DFT-PBEsol predicts that cubic InW3 (Fm-3m) (remark: doubtful: the cell and its end members may not have kept one structure) has an energy of mixing from W and In in the Im-3m structure of 567.7 meV/atom.